With PET-MAD-S 1.6 (machine-learned potential), we obtain for Ru<sub>8</sub>Si<sub>3</sub>Ge<sub>9</sub> [P1] (remark: doubtful: the cells may differ in a second way, such as a distortion that only some of them made, so their differences needn't come from the stated change) a formation energy per atom of -0.38 eV per atom.

With r2SCAN, we obtain for the (010) facet of SrMg<sub>5</sub>In<sub>2</sub> [Immm] (film 4.3 angstroms in thickness) (remark: doubtful) a D(E) averaged from about 0.2 eV below to about 0.2 eV above E<sub>F</sub> of 0.672 states/eV per atom.

With HSE06, we obtain for O-site N (4-fold site) in KAgCO<sub>3</sub> [Ibca] (1 out of 12) a computed largest energy gap near the Fermi level of 2.425 eV, a computed energy gap between occupied and unoccupied states of 2.425 eV, a total spin moment per cell of 1 μB and a maximum site-projected spin moment of 0.438 μB.

With LDA, we obtain for Si-site Ge (3-fold site) in Hf<sub>3</sub>Ni<sub>2</sub>Si<sub>4</sub> [C2/m] (1 out of 12) (remark: doubtful: it includes the strain energy of another functional's geometry) a substitutional energy of 0.68 eV.

Calculations on RbScIn2Cl6 [R3] with HSE06 yield a computed largest energy gap near the Fermi level of 4.274 eV and a computed energy gap between occupied and unoccupied states of 4.274 eV.

Calculations on the (11-20) facet of PdWP<sub>2</sub> [P6<sub>3</sub>/mmc] (film 8.5 angstroms in thickness) with r²SCAN+SOC yield a D(E) averaged from about 0.2 eV below to about 0.2 eV above E<sub>F</sub> of 0.452 states/eV per atom.

With PET-OMAD-S (machine-learned potential), we obtain for Ba3Mg4La [P4/mmm] a mean atomic volume of 36.5 Å^3/atom.

With SevenNet-0 (machine-learned potential), we obtain for the (110) surface of Ti3IrO [Cmcm] (5.7 Å film) (remark: doubtful: the cells may differ in a second way, such as a distortion that only some of them made, so their differences needn't come from the stated change) a specific surface energy of 1.65 J m-2.

With r2SCAN, we obtain for the (100) facet of AgIBr<sub>2</sub> [C2/m] (film 14.7 angstroms in thickness) an ionisation energy of 5.91 eV.

Calculations on neutral antisite Hg on the Ba sublattice in RbBaHgBi [F-43m] (32-atom supercell, referenced to the pure elements) with PBEsol yield a formation energy of 2.33 eV.

Calculations on a sheet of W<sub>2</sub>Mo<sub>3</sub>S<sub>6</sub>Se<sub>4</sub> [Cm] (layer count 1) with HISS+SOC yield an ionisation energy of 5.96 eV.

Calculations on the (001) facet of Ti<sub>2</sub>NbPd<sub>8</sub> [C2/m] (film 6.0 angstroms in thickness) with PBEsol yield a specific surface energy of 2.03 J m-2.